DFT results

α-cristobalite SiO2(101) with 4.9 single silanols per nm², band of the Si-O stretch of OH bonded to Si (mixed with the bend of OH bonded to Si; the lower in wavenumber of 2 such; one mode per cell) at the reacting site before the step O-HfCl2(OH)* + H2O → O-HfCl(OH)2* + HCl (earlier: HfCl4 binds at O-H and loses Cl as HCl, then H2O replaces the grafted group's Cl with OH, releasing HCl), 1.6 nm² cell by rev-vdW-DF2 -> mean length of the stretching bonds 1.628 Å
H loss from Si2H6* to give SiH3SiH2* and H* on the Si-terminated (110) facet of Mo3Si already carrying 17.7 F adatoms per nm², 1.35 nm² cell by r2SCAN+rVV10//rev-vdW-DF2 (remark: the same calculation in rev-vdW-DF2 missed its lab check on clean surfaces' barriers; the surface itself rearranges; the layer rearranges into a higher form than its reference, and a lower one may exist; it binds differently on the clean surface) -> energy of the transition state less that on the clean surface, both relative to the gas 3.92 eV
cubic Sc2O3, N(O), net spin 1 μB at charge +2 and 0 μB at charge +1 by HSE06 + one-dimensional multiphonon theory (remark: other routes probably dominate; such values missed their lab check badly, and real capture can be far faster) -> direct multiphonon capture cross-section at 300 K (electron capture at charge +2) 1.4e-24 cm², direct multiphonon capture cross-section at 450 K (electron capture at charge +2) 1.1e-23 cm², direct multiphonon capture coefficient at 300 K (electron capture at charge +2) 1.5e-17 cm³/s
reaction W(CH3)6(g) + Si2H6(g) → W(SiH3)(CH3)5(g) + SiH3CH3(g) by ωB97X-D3(BJ) -> reaction entropy at 298 K and 1 bar 5.0 J/(mol K), zero-point contribution to the reaction enthalpy 2.7 kJ/mol
Si(OH)F2–OSiH3 + H3O⁺(aq) (Si–O acid hydrolysis, SiO2 cluster model), 2 further explicit waters, etchant at 1 mol/L, associative path by ωB97M-V/C-PCM//B3LYP-D4 (remark: this method missed its lab check; probably too high, as the hydronium must stay beside the bond) -> Gibbs energy barrier at 25 °C (largest rise from the reactants or any minimum reached first) 85.3 kJ/mol, log10 of the Eyring rate per bond in s⁻¹ (25 °C, 1 mol/L of etchant) -2.2
clean Si0.75Ge0.25(001)-2×1 slab, band of the bend of SiH bonded to Ge and two Si (2 modes per cell) at the reacting site after the step GeH4(g) → GeH3* + H* (at the two atoms of one dimer (bare Si and bare Si)), 2.4 nm² cell by DFT (PBEsol) (remark: not checked against measurements; the product may have lower forms) -> infrared intensity (per cell, field normal to the surface) 0.3 km/mol
m-ZrO2 (-111) slab in vacuum (P21/c, 6 cation layers), with 2 H2O taken up on each face, doped with 1 Sr for Zr and 1 O vacancy per 44 Å² cell, dopants in the second cation layer by LDA on r2SCAN+rVV10 geometries (remark: not checked against measurements) -> solution energy (taking up rock-salt SrO and giving off monoclinic ZrO2) 1.081 eV per Sr
a regular Si-N bond near the interface of nitrided SiO2 on Si(001), 1.5 Å into the amorphous SiO2 from interface 1, total charge 0, reaction: Si-N + NH3 → Si-NH2 + H-N by DFT (r2SCAN) (remark: one path at one site in one model; the bonds that change differ from those named; not checked against measurements) -> forward barrier 0.73 eV, reverse barrier 0.26 eV, reaction energy (final less initial state) 0.48 eV
[Ce(C6H8N3O2)(H2O)7]2+ in water, tricapped trigonal prismatic, doublet, ligand bound by 1 amine N and 1 carboxyl O, protonated at ring N; ligand, in any protonation state: L-histidinate by ωB97M-V/SMD//B3LYP-D4 with no outer waters -> Wiberg bond order from Ce to the ligand's carboxyl O 0.42, Wiberg bond order from Ce to the ligand's amine N 0.33, lowest Wiberg bond order from Ce to water 0.25, highest Wiberg bond order from Ce to water 0.33
reaction CH3C(CH2)CH2* → CH2CCH2* + CH3* on Al/Cu-terminated η2-CuAl(001) (axes b < c < a) by harmonic transition-state theory on optB88-vdW//rev-vdW-DF2 (remark: the same calculation in rev-vdW-DF2 missed its lab check on barriers) -> log10 of the forward rate constant in s⁻¹ (200 °C) -4.3, log10 of the forward rate constant in s⁻¹ (300 °C) -1.3, log10 of the forward rate constant in s⁻¹ (400 °C) 0.9, log10 of the backward rate constant in s⁻¹ (300 °C, per site at unit coverages) -3.9
single Ni adatom at a type-A step edge (square microfacet) of Cu(111) by transition-state theory on RPBE with r2SCAN+rVV10's prefactor (remark: the same calculation in r2SCAN+rVV10 missed its lab check on barriers; the prefactor is assumed, and may be tenfold off) -> rate per path of descending the step by exchange (25 °C) 1.3e+08 s⁻¹, rate per path of descending the step by exchange (100 °C) 9e+08 s⁻¹, rate per path of descending the step by exchange (250 °C) 8.3e+09 s⁻¹, rate per path of descending the step by exchange (400 °C) 2.9e+10 s⁻¹
Ga-for-Si substitution near the Si4O5N2/Si(001) interface, 1.6 Å into the amorphous Si4O5N2 from interface 2, at a site bonded to 1 N + 3 O by DFT (r2SCAN) (remark: one site in one model; shallow levels aren't counted) -> stable charge across the gap of Si -1 e
hydroxylated (0001) slab of wurtzite ZnO (bridging OH: 5.6 nm⁻²), C atom (in C2H7O3Sn; bonded to 3 H and O; one of 2 alike) of the adsorbed product of the step O-Sn(OMe)3* + H2O → O-Sn(OH)(OMe)2* + MeOH (earlier: Sn(OMe)4 monomer binds at O-H and loses OMe as MeOH), coverage 0.92 per nm² by PBEsol ΔSCF on r2SCAN+rVV10 geometries (remark: not checked against measurements; the slab has an unscreened polarization field; the product may have lower forms) -> core-level C 1s binding-energy shift (relative to C bonded to 3 H and O in gaseous Sn(OMe)4) -2.68 eV
Si(100)-(2×1), with one NH2 and one H on each dimer, and every NH2 on the same side of the row, surface Si atom (bonded to N and 2 Si, and to O of the adsorbate; 1.6 Å below the adsorbate-free surface's top heavy atom) beside reacted N2O (split into N2 (with no bond to the surface) and O (on Si)), coverage 0.85 per nm² by r2SCAN on r2SCAN+rVV10 geometries (remark: other products may be lower) -> Bader charge of Si (ground state) 1.68 e, Bader charge of Si (with the core hole, counting its charge) 0.82 e
bilayer of MoSiGeN4 (N-Si-N-Mo-N-Ge-N from the bottom) on MoSi2N4 in AbBcBbA CbBaBbC stacking, sites lettered from the bottom, anions in capitals, strained to a common lattice by DFT (LDA) (remark: not checked against measurements) -> energy relative to AbBcBbA BaAcAaB stacking 43.93 meV per unit cell, interlayer spacing between the facing atomic planes 3.186 Å, electrostatic potential step (vacuum above minus below) -568.9 mV, interlayer shear mode of rigid layers 6.3 cm-1, interlayer breathing mode of rigid layers 22.5 cm-1
single Pt atom adsorbed on Ir(111) at a biaxial strain of −1.5% by r2SCAN+rVV10 -> distance to the nearest Ir atom (at its lowest site) 2.56 Å, height above the clean surface's outermost atom (at its lowest site) 2.06 Å, Bader charge (at its lowest site) -0.14 e, magnitude of its Hirshfeld spin moment (at its lowest site) 0.00 μB, energy in the hcp hollow less that in the fcc hollow 0.084 eV
amorphous Ga-Zn oxide (Ga:Zn = 5:1), Ga atom (bonded to 4 O; 3.77 Å from the defect) at interstitial H (charge +1; as a hydroxyl; nearest metals Ga at 2.4 Å, Ga at 2.5 Å, Ga at 2.7 Å, Ga at 3.1 Å and Ga at 3.4 Å) by DFT (r2SCAN) (remark: not checked against measurements; a learned potential made the glass; includes a lasting rearrangement of the glass; without the cell's charged background, about 0.2 eV higher per unit of positive charge; with the core hole its sign may differ) -> initial-state Ga 1s binding-energy shift (relative to its element's mean in the defect-free film) -0.10 eV, initial-state Ga 1s binding-energy shift (relative to the same atom without the defect) -0.07 eV
amorphous In-Ga-Zn oxide (In:Ga:Zn = 4:1:1), In atom (bonded to 5 O; to 6 O without the defect; 3.47 Å from the defect) at interstitial H (charge -1; as H on metal; nearest metals In at 1.8 Å, In at 3.1 Å, In at 3.4 Å, In at 3.5 Å and In at 3.5 Å) by LAK on r2SCAN geometries (remark: such values missed their lab check, which had only other elements; a learned potential made the glass; usually not the lowest form at this charge) -> quadrupole coupling C_Q of ¹¹⁵In 207 MHz
rearranged form of amorphous Si3N4 with NH2 and NH, then modified (added HF: 5.2 per nm²), recoil ejection of NH3 from the surface, kick along the outward normal to the group NH3 as a whole, which has no covalent bonds to the surface and whose N lies 2.21 Å below the highest atom, 1.16 nm² cell at 0 K by DFT (r2SCAN) (remark: a learned potential made the glass; on a coarse k-mesh that may miss the band edges) -> computed band gap of the slab (before the kick) 4.46 eV
unsupported (010) nanosheet comprising 6 cationic layers of orthorhombic Pca21-HfO2, polar axis c, with 2 × (O replaced by 2 F) on each face per 26 Å² cell by r2SCAN+rVV10 (remark: not checked against measurements; it may have no barrier to the lower form; only metastable) -> surface energy (mean of both faces, relative to the crystal and free HF and H2O at 0 K) -1.04 J/m2, energy relative to the bulk monoclinic (P21/c) phase and free HF and H2O at 0 K -238.8 meV per cation, energy above the lowest structure found for this film 78 meV per cation, magnitude of the difference between its faces' vacuum levels 0.00 eV
Mg solute at the Σ9 (114)[1-10] STGB in fcc Rh, substituting for Rh, 0.82 solute atoms per nm² by LAK + Landauer transport (remark: the same calculation in r2SCAN missed its lab check on pure metals' clean boundaries; may not be converged) -> specific resistance added to the clean boundary's 0.047 fΩ m², specific resistance 0.446 fΩ m², mean electron reflection probability 51.6 %, Landauer conductance per area 1.157 ×10¹⁵ S/m²
isolated Bi adatom on Al(100) by transition-state theory on r2SCAN+rVV10 (remark: this method missed its lab check on barriers) -> rate per path of hopping in the easiest direction (25 °C) 6.2 s⁻¹, rate per path of hopping in the easiest direction (100 °C) 1200 s⁻¹, rate per path of hopping in the easiest direction (250 °C) 470000 s⁻¹, rate per path of hopping in the easiest direction (400 °C) 1.3e+07 s⁻¹
Ru(0001) surface with a 1/4 ML p(2×2) oxygen adlayer in hcp hollow sites, Si atom (in CH3ClSi; bonded to C and Cl, and to O and Ru of the surface) of reacted SiMeCl3 (split into CH3ClSi (on O and Ru) and 2 × Cl (on Ru)), coverage 0.99 per nm² by r2SCAN on r2SCAN+rVV10 geometries (remark: other products may be lower) -> Bader charge of Si (ground state) 2.27 e, Bader charge of Si (with the core hole, counting its charge) 1.57 e, adsorbate's gain of Bader electrons with the core hole (which overstates the charge transfer) 1.21
ScCl2(H2O)–OSc(OH)2(H2O) + H3O⁺(aq) (Sc–O acid hydrolysis, Sc2O3 cluster model), 3 further explicit waters, etchant at 1 mol/L, hydrolysis by LC-ωPBE-D3(BJ)/SMD//B3LYP-D4 (remark: this method missed its lab check; includes the metal's uptake of water; the metal may hold too few waters; forms with a further bridge, which can be much lower, were left out) -> Gibbs energy of the reactant complex relative to the separated reactants (25 °C) -133.5 kJ/mol, Gibbs energy of the transition state relative to the separated reactants (Sc-O breaks, 25 °C) -77.2 kJ/mol, Gibbs energy of the product complex relative to the separated reactants (25 °C) -94.9 kJ/mol
reactant complex of the gas-phase protolysis Hf(N(CH3)2)4 + (CH3)2NNH2 → Hf(CH3N(CH3)NH)(N(CH3)2)3 + HN(CH3)2, singlet by ωB97X-D3(BJ) -> Hf-N distance (bond that the reaction breaks) 2.08 Å, Hf-N Mayer bond order (bond that the reaction breaks) 0.95, H-N distance (bond that the reaction breaks) 1.01 Å, H-N Mayer bond order (bond that the reaction breaks) 0.96, Hf-N distance (bond that the reaction forms) 2.53 Å, Hf-N Mayer bond order (bond that the reaction forms) 0.26
bare (010) face of alpha-phase MoO3, ligand transfer O* + TaF5 → O-TaF4* + F*, which hands F to a top Mo atom (originally bonded to 6 O), 1.29 nm² cell by r2SCAN+rVV10 (remark: the slab may be too thin) -> zero-point correction to the adsorption energy before reaction 0.03 eV
non-crystalline InGaZnO4 formed by cooling at 3 kelvin per picosecond, O atom (bonded to 1 In, 1 Ga and 1 Zn; 2.98 Å from the defect) at an O vacancy with one H 3.6 Å away (charge -1; as H on metal; the missing O was bonded to 2 In and 1 Zn; the metals nearest to the vacant site are Zn at 1.4 Å, Ga at 1.5 Å, In at 2.4 Å, Zn at 2.9 Å and Zn at 3.5 Å) by DFT (r2SCAN) (remark: such values missed their lab check; a learned potential made the glass; metals trap two of the electrons, and in HSE06 such forms are almost never as stable as charge +1) -> quadrupole coupling C_Q of ¹⁷O 4.16 MHz, field-gradient asymmetry η 0.53
amorphous In-Ga-Zn oxide (In:Ga:Zn = 10:1:1), In atom (bonded to 5 O and 1 H; to 6 O without the defect; 2.17 Å from the defect) at an O vacancy holding two H (charge 0; as two H on metals; the missing O was bonded to 3 In and 1 Ga; nearest metals Ga at 1.8 Å, In at 2.3 Å, In at 2.4 Å, In at 2.5 Å and In at 3.6 Å) by DFT (r2SCAN) (remark: not checked against measurements; a learned potential made the glass; includes a lasting rearrangement of the glass; with the core hole its sign may differ) -> initial-state In 1s binding-energy shift (relative to its element's mean in the defect-free film) 0.00 eV, initial-state In 1s binding-energy shift (relative to the same atom without the defect) 0.21 eV
hexagonal ZrB2 (space group P6/mmm, #191), Pd diffusion by exchange with a vacancy, on Zr's site, paired with a vacancy of Zr by RPBE on r2SCAN geometries (remark: not checked against measurements; activation energies built on it missed their lab check) -> migration barrier (within the (001) plane) 4.31 eV, upper bound on the migration barrier (in all three dimensions) 7.55 eV, top of the highest hop in which the guest moves (above the lowest guest-vacancy pair) 1.12 eV
amorphous indium zinc oxide with an atomic In:Zn ratio of 1:2, O atom (bonded to 4 Zn; 3.76 Å from the defect) at interstitial H (charge -1; as a hydroxyl; nearest metals Zn at 2.2 Å, Zn at 2.2 Å, Zn at 2.6 Å, In at 2.7 Å and In at 2.9 Å) by HSE06 on r2SCAN geometries (remark: such values missed their lab check; a learned potential made the glass; it may ionize in a larger cell; metals trap two of the electrons, and in HSE06 such forms are almost never as stable as charge +1) -> quadrupole coupling C_Q of ¹⁷O 1.01 MHz
gas-phase protolysis Ru(dmpd)2 + N2H4 → Ru(NH2NH)(dmpd) + Hdmpd, Hdmpd: 2,4-dimethyl-1,3-pentadiene, dmpd: 2,4-dimethylpentadienyl by ωB97X-D3(BJ) -> Ru-C distance (reacting bond in the first reactant) 2.15 Å, Ru-C Mayer bond order (reacting bond in the first reactant) 2.79, Hirshfeld charge on the Ru in the first reactant 0.38 e, H-N distance (reacting bond in the second reactant) 1.02 Å, H-N Mayer bond order (reacting bond in the second reactant) 0.99
amorphous In-Ga-Zn oxide (In:Ga:Zn = 1:4:1), In atom (with a share of the trapped electrons; neighbours O at 2.20, 2.22, 2.26, 2.30 and 2.43 Å; nearest metal Ga at 2.76 Å; 2.92 Å from the defect) at interstitial H (charge -1; as a hydroxyl; nearest metals Ga at 2.4 Å, Zn at 2.4 Å, Ga at 2.5 Å, Ga at 2.5 Å and In at 2.8 Å) by LAK on r2SCAN geometries (remark: such values missed their lab check, which had only other elements; a learned potential made the glass; metals trap two of the electrons, and in HSE06 such forms are almost never as stable as charge +1) -> quadrupole coupling C_Q of ¹¹⁵In -251 MHz, field-gradient asymmetry η 0.48